Computed values

Ga4Pd8Sr (I4/mmm) was studied in r2SCAN, where its C_abs/V of a small sphere in water (400–700 nm) equals 19 μm²/μm³ and its C_abs/V of a small sphere in water (700–1350 nm) equals 5.6 μm²/μm³.
Within r2SCAN, Ti6Si2B (P-62m) is found to have a C_abs/V of a small sphere in water (400–700 nm) of 14 μm²/μm³ and a C_abs/V of a small sphere in water (700–1350 nm) of 4.0 μm²/μm³.
PdMn2Ti3 (P4/mmm) was studied in r2SCAN, where its C_abs/V of a small sphere in water (400–700 nm) equals 8.4 μm²/μm³ and its C_abs/V of a small sphere in water (700–1350 nm) equals 3.4 μm²/μm³.
Within r2SCAN+rVV10, GeTaS3 (Pnma) is found to have a C_abs/V of a small sphere in water (400–700 nm) of 18 μm²/μm³ and a C_abs/V of a small sphere in water (700–1350 nm) of 5.0 μm²/μm³.
Within r2SCAN, PdIr2Zr (P4/mmm) is found to have a C_abs/V of a small sphere in water (400–700 nm) of 8.1 μm²/μm³ and a C_abs/V of a small sphere in water (700–1350 nm) of 4.7 μm²/μm³.
Al2Ga2NiY (Cmcm) was studied in r2SCAN, where its C_abs/V of a small sphere in water (400–700 nm) equals 12 μm²/μm³ and its C_abs/V of a small sphere in water (700–1350 nm) equals 4.3 μm²/μm³.
Within r2SCAN, ZnAuZrHf (Amm2) is found to have a C_abs/V of a small sphere in water (400–700 nm) of 19 μm²/μm³ and a C_abs/V of a small sphere in water (700–1350 nm) of 6.2 μm²/μm³.
Within r2SCAN, InRuNi2C (P4/mmm) is found to have a C_abs/V of a small sphere in water (400–700 nm) of 18 μm²/μm³ and a C_abs/V of a small sphere in water (700–1350 nm) of 5.3 μm²/μm³.